[PBE] GeScInSe4 (space group I-4m2) (remark: doubtful: it includes the strain energy of another functional's geometry): formation energy = -0.71 eV per atom
[PET-OMAD-S+D3(BJ) (machine-learned potential)] GaAl6NAs6 (space group Imm2) (remark: without LO-TO splitting): highest zone-center phonon frequency = 480 cm⁻¹
[SevenNet-l3i5 (machine-learned potential)] NaLi2F3 (space group I4/mmm): lowest optical phonon at the zone centre (negative if imaginary) = 56.07 cm⁻¹
[PBE] HfWO4 (space group Pc), uniaxially strained by +1% along [001]: volume = 11.0 Å³ per atom
[r2SCAN] TiCoNiSi6 (space group P3m1), uniaxially strained by +2% along [11-20]: density of states within about 0.2 eV of the Fermi level = 0.242 states/eV per atom
[MACE-MPA-0 (machine-learned potential)] ZrNbO4 (space group P-4m2): elastic constant C11 = 314.8 GPa, elastic constant C12 = 225.0 GPa, elastic constant C13 = 83.54 GPa, elastic constant C33 = 280.5 GPa, elastic constant C44 = -36.10 GPa
[r2SCAN] SnSiO4 (space group Pc), +4.5% (001) biaxial strain: volume = 18.3 Å³ per atom
[LDA] zinc-blende SnGe: density of states at the Fermi level = 0.037 states/eV per atom
[PBE+D3(BJ)] ScVCl8 (space group P2), cell parameters taken from ScNbCl8: mean distance to the nearest neighbour = 2.284 Å, mean distance from the V site to its 6 nearest neighbours = 2.292 Å
[SevenNet-0 (machine-learned potential)] Na6AsBi (space group P-6m2): volume = 28.9 Å³ per atom
[SevenNet-l3i5 (machine-learned potential)] W2CuAl5 (space group P4/mmm), uniaxially strained by +1.6% along [100]: energy relative to the unstrained cell = -0.313 meV/atom, uniaxial stress, positive in tension = -0.425 GPa
[PBEsol] tetragonal BaFe2As2, uniaxially strained by -1.6% along [001]: density of states within about 0.2 eV of the Fermi level = 0.587 states/eV per atom, energy relative to the unstrained cell = 0.717 meV/atom, uniaxial stress, positive in tension = -0.899 GPa